Simulation summary

formula, space group, system, theory, remark, result, experimental value
TiNiSi, "F4̄3m, no. 216", -, PBE, -, calculated band gap 0.8 eV, -
BeAl, P-6m2, at 16 GPa, LAK, -, density of states within about 0.2 eV of the Fermi level 0.349 states/eV per atom; mean Fermi velocity 12.54 10⁵ m/s, -
4H-ZnS, "P6₃mc, no. 186", "initial space group P63mc, form 1", PBEsol, -, calculated smallest direct gap 2.122 eV, band gap 3.85 eV (4H)
Ge7Si3, R3m, at 0.5 GPa, GFN1-xTB (tight binding), doubtful: the gap is so narrow that the bands may be inverted, electron effective mass 0.31 m_e, -
TaSiC₂, "P3m1, no. 156", -, PBEsol, -, density of states within about 0.4 eV of the Fermi level 0.337 states/eV per atom, -
CsKH6SnO6, R3, -, PBEsol, -, formation energy -1.4 eV/atom, -
NbMoS₃Se, "P3m1, no. 156", at 1 GPa, PBE+D3(BJ), -, volume 18 Å³/atom, -
Au₂CuSn₃, "R3̄c, no. 167", at 4.5 GPa, PBEsol, -, volume 20 Å³/atom, -